At the r2SCAN+rVV10 level, NbW2MoTe8 in P3m1 shows a density of states within about 0.4 eV of the Fermi level of 0.300 states/eV per atom.

At the r2SCAN+D3(BJ)-ATM+SOC level, a neutral Hf vacancy in ScHfZr6 in Amm2 (32-atom cell) shows a density of states within about 0.4 eV of the Fermi level of 1.003 states/eV per atom.

According to MS-B86bl, a W dopant on a Mo site (WMo) in ZrMoSi in Pnma (doped with 12.5% tungsten) has a density of states within about 0.4 eV of the Fermi level of 0.442 states/eV per atom.

According to r2SCAN+SOC, a Zr dopant on an Al site (ZrAl) in WAl12 in Im-3 (1/24 substitution) has a density of states within about 0.4 eV of the Fermi level of 0.360 states/eV per atom.

According to r2SCAN+SOC, ordered SrZnIn0.5Ga2.5 in C2 has a density of states within about 0.4 eV of the Fermi level of 0.304 states/eV per atom and an energy of mixing from SrZnIn3 and SrZnGa3 in the I4mm structure of 9.277 meV/atom.

At the TASK level, Sr5In3 in Fmmm shows a density of states within about 0.4 eV of the Fermi level of 0.790 states/eV per atom.

According to HSEsol, a neutral missing Rh atom (VRh) (12-fold site) in Ce4Rh12Si in Im-3m (34-atom simulation cell) has a density of states within about 0.4 eV of the Fermi level of 0.646 states/eV per atom.

According to vdW-DF2, TaMo2B2 in P4/mbm has a density of states within about 0.4 eV of the Fermi level of 0.472 states/eV per atom.

According to LDA, Sn substituting for Ga (4-fold site) in Ca2ZnGa3Al4 in P-4m2 (1 in 12) has a density of states within about 0.4 eV of the Fermi level of 0.258 states/eV per atom.

At the r²SCAN level, a Sb dopant on a Bi site (SbBi) (site 2 of 2) in LiIrBi2O6 in R3 (1/6 substitution) shows a density of states within about 0.4 eV of the Fermi level of 0.393 states/eV per atom.

At the PBEsol level, a neutral As interstitial (As_i) in Ni5GeAs in P4/mmm (28-atom simulation cell) shows a density of states within about 0.4 eV of the Fermi level of 0.636 states/eV per atom.

At the WC level, Ag substituting for Ru (next to 8 Al, 2 Co, 1 Ni and 3 Ru) in Ru3CoNi2Al6 in Amm2 (1 in 6) shows a density of states within about 0.4 eV of the Fermi level of 0.393 states/eV per atom.

At the LDA level, Pd6Al5 in Immm shows a density of states within about 0.4 eV of the Fermi level of 0.372 states/eV per atom.

According to r²SCAN, a neutral Al antisite on the Ag site (AlAg) in Ta2AgAl3 in P6_3/mmc (36-atom simulation cell) has a density of states within about 0.4 eV of the Fermi level of 0.272 states/eV per atom.

At the HSE06 level, Sr3Pd6Bi2Sb in P-3m1 shows a density of states within about 0.4 eV of the Fermi level of 0.267 states/eV per atom.

At the SG4 level, a Ta dopant on a Ti site (TaTi) in TiIrGe in P6_3/mmc (1/12 substitution) shows a density of states within about 0.4 eV of the Fermi level of 0.628 states/eV per atom.

At the r²SCAN level, Ta4InC2As in P-6m2 shows a density of states within about 0.4 eV of the Fermi level of 0.361 states/eV per atom.

At the TASK level, HfIrCoIn in F-43m shows a density of states within about 0.4 eV of the Fermi level of 0.312 states/eV per atom, a spin polarisation near the Fermi level of 48.17 % and a largest spin moment on one atom of 1.433 μB.

At the TM level, TaRuP in Pnma shows a density of states within about 0.4 eV of the Fermi level of 0.342 states/eV per atom.

At the LDA level, a Fe dopant on a Pt site (FePt) in Ir3Pt in P4/mmm (1/8 substitution) shows a density of states within about 0.4 eV of the Fermi level of 1.048 states/eV per atom, a spin polarisation near the Fermi level of 1.26 %, a net spin moment of the cell of 3.025 μB and a largest spin moment on one atom of 2.834 μB.

According to HSE06, Al substituting for Pd (11-fold site) in Pd2Si in P-62m (8.33% Al) has a density of states within about 0.4 eV of the Fermi level of 0.191 states/eV per atom.

According to r²SCAN, a Ga dopant on an Au site (GaAu) in Ba5Rh2Au in Fmmm (1/4 substitution) has a density of states within about 0.4 eV of the Fermi level of 0.642 states/eV per atom.

According to PBEsol, TiV3S8 in Immm has a density of states within about 0.4 eV of the Fermi level of 0.657 states/eV per atom and a highest zone-centre vibration of the computed cell of 435.8 cm⁻¹.

At the PBEsol level, a neutral H interstitial in Zr2IrNi3Si4 in P-4m2 (40-atom cell) shows a density of states within about 0.4 eV of the Fermi level of 0.420 states/eV per atom.

According to HSE06, hcp Al in P63/mmc has a density of states within about 0.4 eV of the Fermi level of 0.363 states/eV per atom.

At the PBEsol level, an O dopant on a N site (ON) (site 1 of 4) in ordered Zr0.375Ti0.625N in R-3m (doped with 4.17% oxygen) shows a density of states within about 0.4 eV of the Fermi level of 0.384 states/eV per atom.

At the MS-B86bl level, Pb substituting for Zr in 1T-ZrTe2 in P-3m1 (11.1% Pb) shows a density of states within about 0.4 eV of the Fermi level of 0.353 states/eV per atom.

According to r²SCAN, MoRu3 in Cmcm has a density of states within about 0.4 eV of the Fermi level of 0.947 states/eV per atom.

At the WC level, a Sn dopant on a Cu site (SnCu) in Pt7Cu in Fm-3m (1/4 substitution) (remark: doubtful) shows a density of states within about 0.4 eV of the Fermi level of 1.097 states/eV per atom.

At the HSEsol level, a Cd dopant on an Au site (CdAu) in L12 Au3Cu (1/24 substitution) shows a density of states within about 0.4 eV of the Fermi level of 0.245 states/eV per atom.

According to PBEsol, a S dopant on an O site (SO) (site 3 of 4) in Fe2Bi5O12 in P-1 (1/24 substitution) (remark: not the ground state; doubtful: it relaxed to a cell whose proportions differ from the given one's by over 8%) has a density of states within about 0.4 eV of the Fermi level of 0.291 states/eV per atom, a spin polarisation near the Fermi level of -28.57 %, a net spin moment of the cell of 9.643 μB and a largest spin moment on one atom of 1.827 μB.

According to r²SCAN, a neutral Cu antisite on the Sn site (CuSn) in Ag2CuSnSe4 in I-4 (32-atom simulation cell) has a density of states within about 0.4 eV of the Fermi level of 0.594 states/eV per atom.